optPBE-vdW run on Hf2Pt9Bi (space group P4/mmm), neutral Hf-site vacancy (V_Hf), 24 atoms per supercell finished: density of states within about 0.4 eV of the Fermi level = 0.553 states/eV per atom
HSE06 run on Zr6CN (space group P-31c) finished: density of states within about 0.4 eV of the Fermi level = 0.645 states/eV per atom
N12 run on In2GaN3 (space group P-4m2), neutral In-site vacancy (V_In) (site 2 of 3), 48 atoms per supercell finished: net spin moment of the cell = 3 μB, largest spin moment on one atom = 0.623 μB
PET-MAD-S 1.6 (machine-learned potential) run on Ta4Nb3VW4Mo4 (space group Amm2) finished: transverse speed of sound in a polycrystal = 2.195 km/s, elastic Debye temperature = 287.4 K